First-principles data

r2SCAN + SOC gives V₂MnMgO₆ [Cm] a magnetocrystalline anisotropy coefficient of 0.11 MJ/m³ and an E_MAE of 0.033 meV per magnetic atom.
r2SCAN + SOC gives Eu₂H₃Cl [P-3m1] a magnetocrystalline anisotropy coefficient of -2.75 MJ/m³ and an E_MAE of -0.81 meV per magnetic atom.
HSE06 with a spin-orbit shift predicts that the 2D heterostructure PbBi₂Te₄/BiClTe has a calculated band gap of BiClTe of 1.337 eV and a calculated band gap of PbBi₂Te₄ of 0.449 eV.
r²SCAN predicts that AlIr₅Mg₂B₂ [P4/mbm] has a lowest of the three principal unscreened plasma energies of 3.89 eV, an energy of the lowest plasmon mode of 21.96 eV and a width of the hyperbolic frequency range of 0.00 eV.
When Cr2MnS4 (C2/m) is measured, the Curie-Weiss temperature is -325 K (monoclinic NiAs-defect high-pressure form, Curie-Weiss fit above 150 K). r²SCAN predicts that Cr₂MnS₄ [C2/m] has a Weiss constant θ of -238 K.
r2SCAN+U predicts that Sm₂CoS₂O₁₄Te₂ [P-1] (for T = 300 K) has a frequency below which phonons contribute 50% of κ_L in 100 nm grains of 48 cm^-1 and a frequency below which phonons contribute 90% of κ_L in 100 nm grains of 189 cm^-1.
r²SCAN gives ZnMgS₂ [R3m] a polaron-renormalized hole effective mass of 1.4 m_e.
r2SCAN + SOC predicts that PdMn₂Zr₃ [P4/mmm] has a magnetocrystalline anisotropy coefficient of 0.51 MJ/m³, an E_MAE of 0.18 meV per magnetic atom, a μ₀H_a of 2.7 T, a magnetic hardness parameter κ of 1.71 and a BH_max limit of 43 kJ/m³.
r2SCAN+rVV10 shifted to the HSE06 gap predicts that PuNp₃Rb₄Se₈ [R-3m] has an ordinary-ray index of refraction at a wavelength of 589 nm of 2.66 and a refractive index for 589 nm light polarised parallel to the c-axis of 2.32.
r²SCAN predicts that the 197Au Mössbauer spectrum of Co6AuP4 [P-6m2] has a quadrupolar splitting for Au of 0.59 mm/s, an electric field gradient V_zz at Au of 5.54 ×10²¹ V/m² and an EFG asymmetry parameter η at the Au site of 0.02.
r2SCAN+rVV10 shifted to the HSE06 gap predicts that IrRbHCl₆ [Pm] has a direct optical absorption coefficient α at λ = 589 nm of 39 per μm.
r²SCAN gives BiNaCsF₆ [P-31c] an energy above hull (E_hull) of 67 meV atom⁻¹, a cohesive energy E_c of 3.63 eV atom⁻¹, a mass per unit volume of 4.02 g/cm3 and a SOC-corrected formation energy of -2.534 eV atom⁻¹.
HSE06 predicts that hydrogen in an interstitial position in wurtz-stannite SnCdCu₂S₄ (remark: further charges may be stable) has a trap level E_t − E_v (1-/1+) of 1.02 eV and a trap depth E_c − E_t (1-/1+) of 0.11 eV.
HSE06 + SOC gives the InₓGa₁₋ₓN (x = 0.25)/InₓAl₁₋ₓN (x = 0.375) heterojunction on a (0001) ZnO substrate (remark: this method failed a lab check: barrier for holes) a band offset VBM(In₀.₂₅Ga₀.₇₅N) − VBM(In₀.₃₇₅Al₀.₆₂₅N) of 0.346 eV.
r²SCAN predicts that the 193Ir Mössbauer resonance in Zn₄Pd₂Ir [I4/mmm] has a quadrupolar splitting for Ir of 1.89 mm/s, an electric field gradient V_zz at Ir of 12.2 ×10²¹ V/m² and an EFG asymmetry parameter η at the Ir site of 0.00.
r²SCAN predicts that Np₂MnNa₃N₆ [C2/m] has an energy above hull (E_hull) of 27 meV atom⁻¹.
r2SCAN+U+rVV10 shifted to the HSE06 gap gives Mn₂Tl₂Br₇ [P-1] a direct optical absorption coefficient α at λ = 589 nm of 18 per μm.
r²SCAN predicts that Ti 2p in Ti₃Se₄ [C2/m] (reference: titanium, in space group 194) has a binding energy shift ΔE_B of -0.13 eV and a core-level shift due to final-state effects of -0.85 eV.
r²SCAN predicts that Co2Ni9Ir [P4/mmm] has a modulus of the iridium nuclear quadrupole coupling e²Qq/h of 65.0 MHz and a maximum iridium nuclear quadrupole resonance (NQR) frequency of 32.5 MHz.
r²SCAN predicts that GaMnCa₂S₅ [Cmc2₁] has an rms vibrational amplitude of Ca in the a direction at 298 K of 0.090 angstrom, a root-mean-square displacement of calcium atoms along b at 298 K of 0.124 angstrom, a u_rms,∥c(Ca, 298 K) of 0.115 angstrom, an rms vibrational amplitude of Mn in the a direction at 298 K of 0.089 angstrom, a root-mean-square displacement of manganese atoms along b at 298 K of 0.107 angstrom and a u_rms,∥c(Mn, 298 K) of 0.095 angstrom.
r²SCAN gives Na₂BO₃H [Pnma] (for T = 300 K) a median heat-carrier lifetime in the least thermally conductive direction of 1.5 ps.
r²SCAN predicts that the 197Au Mössbauer resonance in Au₂AgSr₆N [P2₁/c] has a quadrupolar splitting for Au of 0.99 mm/s, an electric field gradient V_zz at Au of 8.57 ×10²¹ V/m² and an EFG asymmetry parameter η at the Au site of 0.74.
r²SCAN gives Y2NiP [P21/m] an energy above hull (E_hull) of 95 meV atom⁻¹, a cohesive energy E_c of 5.10 eV atom⁻¹, a density of states at the Fermi level of 0.23 per eV per atom, a γ_band of 2.20 mJ/(mol K²) and a mass per unit volume of 5.45 g/cm3.
r2SCAN+U gives Mn3Cr4CmO12 [Im-3] (at 300 K) a cutoff frequency for 50% of the phonon heat transport of 57 cm^-1 and a cutoff frequency for 90% of the phonon heat transport of 311 cm^-1.